Simulation summary

Compound & Symmetry & System & Method & Remark & Surface energy [J/m2] \\
\hline
In$_2$Cu$_2$Te$_3$S & #5 & (110)-oriented surface & r²SCAN+rVV10 & - & 0.50 \\
Sn$_4$GeSbI & #43 & (013)-oriented surface & r2SCAN & - & 0.25 \\
MgCo & Fd-3m & (110) surface & r2SCAN & - & 1.40 \\
AcSeS & Pnma & (221) surface & r2SCAN & - & 0.61 \\
WTe$_5$ & #63 & (010)-oriented surface & r²SCAN+rVV10 & - & 0.16 \\
SiSF$_8$ & #81 & (001)-oriented surface & r²SCAN+rVV10 & - & 0.06 \\
Zr8Re & C2/m & (001) surface & r2SCAN & - & 1.74 \\
MoB2O6 & C2 & (100) surface & r2SCAN & - & 1.05 \\
TaTi$_4$N$_5$ & #194 & (10$\bar{1}$3)-oriented surface & r2SCAN & - & 2.31 \\
Al$_9$Sb$_5$Te$_6$ & #25 & (010)-oriented surface & r²SCAN+rVV10 & - & 0.49 \\
defect chalcopyrite Al$_2$HgTe$_4$ & - & (100)-oriented surface & r2SCAN & - & 0.36 \\
Zn$_5$Au$_5$Ca$_2$ & #47 & (112)-oriented surface & r2SCAN & - & 1.01 \\
BaSiC & #3 & (100)-oriented surface & r2SCAN & - & 0.41 \\
Pb$_4$Dy$_{12}$B$_3$C & #229 & (310)-oriented surface & r2SCAN & - & 1.33 \\
Lu2Y2C3 & I213 & (100) surface & r2SCAN & may be polar & 1.72 \\
Sc$_2$Mo$_3$O$_{12}$ (scandium(III) molybdate) & #167 & (01$\bar{1}$2)-oriented surface & r2SCAN & - & 0.36 \\
wurtzite boron monoarsenide & - & (10$\bar{1}$3)-oriented surface & r2SCAN & - & 1.65 \\
Ag2SiTe3 & Cc & (110) surface & r²SCAN+rVV10 & may be polar & 0.37 \\
PbKSb & #62 & (102)-oriented surface & r2SCAN & may be polar & 0.30 \\
TaCsI$_6$ & #15 & (110)-oriented surface & r²SCAN+rVV10 & - & 0.19 \\
Sn2SbAs3 & Imm2 & (130) surface & r²SCAN+rVV10 & - & 0.54 \\
LiTaO3 & R-3c & (01-12) surface & r2SCAN & - & 1.29 \\
Ti$_2$SiC MAX phase & - & (10$\bar{1}$1)-oriented surface & r2SCAN & - & 2.28 \\
TcMo$_2$Si & #131 & (211)-oriented surface & r2SCAN & - & 2.53 \\